Calculated properties

Q: What does PBEsol on HSE06 geometries give for an osmium-for-germanium substitution (Os(Ge)) in tetragonal GeO2 (charge +1, spin 3/2, about D2h symmetry, nucleus: Ge with 6 O at 1.87 to 1.95 Å, 3.48 Å from the atom with the most spin, mean of 4 alike) (remark: the ground state is unsure; not a gapped ground state in this method)?
A: The e²qQ/h of ⁷³Ge is 17.6 MHz and the site spin magnetisation (Voronoi-cell integration) is 0.004 electrons.